Simulation summary

We ran HSE on Y3MoN5 (P21/m) and found that its calculated least direct gap is 2.28 eV and its density is 5.39 g/cm³.

We ran HSE on Fe₂GeO₅ (#26) and found that its calculated least direct gap is 4.08 eV, its density is 3.49 g/cm³ and its energy above competing phases is 74 meV/atom.

When NaMgAlIrO₆ (#146) is calculated with HSE, the calculated least direct gap is 1.46 eV.

When MoP₂ (#194) is calculated with r2SCAN+rVV10, the calculated least direct gap is 0.37 eV.

When MgTeO₃ (#36) is calculated with r2SCAN+rVV10, the calculated least direct gap is 4.69 eV.

When Mn₂GeTe₄ (#115) is calculated with HSE, the calculated least direct gap is 0.78 eV.

We ran r2SCAN+rVV10 on TiO(NO3)2 (P-421c) and found that its calculated least direct gap is 3.54 eV.

We ran r2SCAN+U+rVV10 on Cu₂Cr₃F₂₁ (#2) and found that its calculated least direct gap is 1.15 eV.

We ran r²SCAN on SrSnNbN₃ (#60) and found that its calculated least direct gap is 0.74 eV.

When ZnSnN₂ (#26) is calculated with HSE, the calculated least direct gap is 1.30 eV.

When LiAlCl₄ (#14) is calculated with PBE0, the calculated least direct gap is 7.82 eV, the density is 1.63 g/cm³ and the energy above competing phases is -39 meV/atom.

When CuNiCoFeO₄ (#11) is calculated with r2SCAN+U, the calculated least direct gap is 1.10 eV.

When As2Te3 (C2/m) is measured, the band gap is 1.0 eV (298 K). We ran HSE on alpha-As₂Te₃ and found that its calculated least direct gap is 0.81 eV and its calculated band gap with spin-orbit coupling is 0.46 eV.

When ZnSnWO6 (Pbcn) is calculated with r2SCANh, the calculated least direct gap is 4.53 eV and the density is 7.63 g/cm³.

We ran HSE on Li₂₂Cu₄O₁₃ (#12) and found that its calculated least direct gap is 3.30 eV.

We ran r2SCAN+rVV10 on Ga₄SnO₈ (#12) (no spin) and found that its calculated least direct gap is 2.96 eV.

We ran HSE on Ba8In6O17 (C2/m) and found that its calculated least direct gap is 1.67 eV.

When K₂Sn₂Se₃ (#198) is calculated with HSE, the calculated least direct gap is 2.36 eV and the calculated band gap with spin-orbit coupling is 2.23 eV.

When SnV₂O₅ (#15) is calculated with r2SCAN+U, the calculated least direct gap is 1.27 eV.

We ran r2SCAN+U on NiHf2O6 (P42/mnm) and found that its calculated least direct gap is 0.39 eV.

When MoBr3 (hexagonal, P63/mcm) is measured, the density is 4.89 g/cm³ (298 K). When MoBr3 (R-3c) is calculated with HSE06+D3, the calculated least direct gap is 2.34 eV, the density is 5.56 g/cm³ and the energy above competing phases is 92 meV/atom.

We ran r2SCAN+rVV10 on Al₂NbVTe₆ (#2) and found that its calculated least direct gap is 0.17 eV.

We ran HSE on quartz-type BPO₄ (#152) and found that its calculated least direct gap is 9.49 eV.

We ran HSE on Rb8Ba6Lu6SnTe7O42 (R-3) and found that its calculated least direct gap is 3.22 eV.